Simulation summary

## CrIrAl2 [Fm-3m]
BEEF-vdW results
density of electronic states g(E) within roughly 0.2 eV on either side of the Fermi level: 0.610 states/eV per atom
Fermi velocity averaged over the Fermi surface: 2.414 10⁵ m/s
spin polarization P close to the Fermi level: -74.59 %
maximum atom-resolved spin moment: 2.632 μB

## AgCu9 (010) surface [C2/m], slab thickness = 3.6 Å
r²SCAN results
density of electronic states g(E) within roughly 0.2 eV on either side of the Fermi level: 0.394 states/eV per atom

## RuNiGe4 [I4/mcm]
LDA results
density of electronic states g(E) within roughly 0.4 eV on either side of the Fermi level: 0.399 states/eV per atom

## Ag4CuIn [Cm], neutral H interstitial, 36-atom cell
r²SCAN results
maximum atomic displacement in the host lattice: 0.167 Å

## Np2NSb (11-20) surface [R-3m], slab thickness = 5.0 Å
PBEsol results
work function φ: 3.40 eV

## Sr4Ca2SnGeTe8 [C2/m]
PBEsol results
mixing enthalpy with respect to P2/m Sr2CaSnTe4 and P2/m Sr2CaGeTe4: 2.115 meV per atom

## PtPdAl [Pnma], Zn substituting for Al, 1 in every 8 substituted
r²SCAN results
density of electronic states g(E) within roughly 0.4 eV on either side of the Fermi level: 0.323 states/eV per atom

## HgAlGaTe2Se2 [P1]
r²SCAN results
θD^el: 194.1 K

## Sc2SiS [R-3m]
PBEsol results
ΔHf: -1.35 eV per atom

## Zr4CoAg [P4/mmm], (110) surface, 9.0 Å film
vdW-DF-C09 results
density of electronic states g(E) within roughly 0.2 eV on either side of the Fermi level: 1.058 states/eV per atom
maximum atom-resolved spin moment: 0.004 μB

## FeCo2PdN [P2/m], S substituting for N, 1 in every 6 substituted
HSE06 results
total spin moment ms of the cell: 41.59 μB
maximum atom-resolved spin moment: 3.205 μB

## GdP5 (001) surface [P21/m], slab thickness = 10.4 Å
PBEsol results
remark: doubtful: the cell's symmetry or starting geometry may have kept it from a lower structure
surface energy γ: 1.44 J/m2